CdZnSe2 in P-4m2 was studied in PET-OMat-S (machine-learned potential), where its lowest Γ-point phonon frequency excluding acoustic modes (imaginary reported as negative) equals 53.39 1/cm. Sc2InP3 in P-6m2 was studied in MACE-MPA-0 (machine-learned potential), where its lowest Γ-point phonon frequency excluding acoustic modes (imaginary reported as negative) equals 81.14 1/cm. LiNa2CuTe2 in P-6m2, #187 was studied in PET-OMat-S (machine-learned potential), where its lowest Γ-point phonon frequency excluding acoustic modes (imaginary reported as negative) equals 47.01 1/cm. NbMo2 in Fmmm was studied in DFT (PBE), where its lowest Γ-point phonon frequency excluding acoustic modes (imaginary reported as negative) equals 144.4 1/cm. Within PET-OMat-S (machine-learned potential), C15 ZrMo2 is found to have a lowest Γ-point phonon frequency excluding acoustic modes (imaginary reported as negative) of 164.2 1/cm. Al3P2As in P3m1, #156 was studied in DFT (r2SCAN), where its lowest Γ-point phonon frequency excluding acoustic modes (imaginary reported as negative) equals 83.88 1/cm and its average ε_∞ equals 7.602. trigonal tellurium (ε_biax = -0.8% in the (0001) plane) was studied in r²SCAN+D3(BJ), where its lowest Γ-point phonon frequency excluding acoustic modes (imaginary reported as negative) equals 87.82 1/cm. nickeline (nickel arsenide) in P63/mmc, #194 (-3% biaxial strain in (0001), no Poisson relaxation) was studied in DFT (PBEsol), where its lowest Γ-point phonon frequency excluding acoustic modes (imaginary reported as negative) equals 153.7 1/cm. Within DFT (r2SCAN), ZnCdTe2 in P-4m2, #115 (ε_biax = +3.6% in the (001) plane) is found to have a lowest Γ-point phonon frequency excluding acoustic modes (imaginary reported as negative) of 47.31 1/cm. Within PET-MAD-S 1.6 (machine-learned potential), MgCdS2 in P3m1, #156 is found to have a lowest Γ-point phonon frequency excluding acoustic modes (imaginary reported as negative) of 64.83 1/cm. Within PET-MAD-S 1.6 (machine-learned potential), LaB2 in P6/mmm is found to have a lowest Γ-point phonon frequency excluding acoustic modes (imaginary reported as negative) of 242.6 1/cm. Within rev-vdW-DF2, BP in P-6m2 is found to have a lowest Γ-point phonon frequency excluding acoustic modes (imaginary reported as negative) of 40.80 1/cm.